Calculated properties

When Au (Fm-3m) is measured, the cohesive energy is 87.6 kcal/mol (heat of sublimation at 298 K).
Task: estimate the DFT-r2SCAN result for Au.
Answer: cohesive energy per atom 3.39 eV atom⁻¹

Task: estimate the RPA result for Pt2B (No. 194) (geometry optimized with r2SCAN).
Answer: cohesive energy per atom 5.74 eV atom⁻¹